Calculated properties

Q: What does DFT (PBEsol) give for a neutral Zr monovacancy in Cs₂Se₃Zr in Cmcm, no. 63 (24-atom supercell, referenced to the pure elements)?
A: The E_form is 6.60 eV.

Task: estimate the r2SCAN meta-GGA result for neutral antisite Pt on the Ge sublattice in Ge₂Pt₃SiTi₃ in Imm2, no. 44 (36-atom supercell).
Answer: mean radial displacement of the defect's first coordination shell (positive outward) 0.135 angstrom and max. displacement of host atoms 0.143 angstrom

Task: estimate the DFT (PBEsol) result for the (010) facet of Mo₃Nb₂Ta in Amm2, no. 38 (thickness t = 9.6 Å).
Answer: vacuum work function 3.94 eV

Q: What does B3PW91 give for Lu3ScH4O4Se4 in Cm?
A: The calculated band gap is 3.27 eV.

Task: estimate the DFT (PBEsol) result for BaLaPd₂Sb₂ in P-3m1, no. 164.
Answer: enthalpy of formation -1.04 eV/atom

Task: estimate the SevenNet-0 (machine-learned potential) result for a substitutional Mn impurity at the Ni site (next to 12 Ni) in FeNi₃ in P4/mmm, no. 123 (1/24 substitution).
Answer: substitution energy E_sub -0.31 eV

Q: What does PET-OMat-S (machine-learned potential) give for Co₈FeMn₁₀Ni in I4/mmm, no. 139?
A: The shear sound speed (polycrystalline) is 3.326 km/s and the Debye temperature derived from elastic moduli is 485.8 K.

Task: estimate the r2SCAN meta-GGA result for a substitutional Ge impurity at the As site in AsPdRu in F-43m, no. 216 (1/16 substitution).
Answer: near-Fermi-level density of states (DOS, window half-width ≈ 0.4 eV) 0.508 states/eV per atom

Q: What does r2SCAN meta-GGA give for a neutral Pd monovacancy (next to 8 Au and 4 Pd) in Au₄CuPd₃ in C2/m, no. 12 (32-atom supercell) (remark: doubtful: the average over energy may be far from the value at the Fermi level itself, and can even change the other way)?
A: The near-Fermi-level density of states (DOS, window half-width ≈ 0.4 eV) is 0.422 states/eV per atom.

Q: What does HSE06 hybrid DFT give for the (010) surface of Sr3Al2Si2 in Immm (7.1 Å film)?
A: The near-Fermi-level density of states (DOS, window half-width ≈ 0.2 eV) is 0.470 states/eV per atom.

Q: What does rVV10 give for BrH₃O in R3m, no. 160?
A: The me* is 0.34 m_e.

Q: What does r2SCAN meta-GGA give for the (110) facet of GeMoSi in P4/mmm, no. 123 (thickness t = 9.2 Å)?
A: The near-Fermi-level density of states (DOS, window half-width ≈ 0.2 eV) is 0.464 states/eV per atom.